Cs₂ZnH₄ (No. 62) by HSE06 → computed Eg^dir 5.01 eV
CaPt (Pm-3m), no spin by r2SCAN+rVV10 → average volume per atom 20 Å3/atom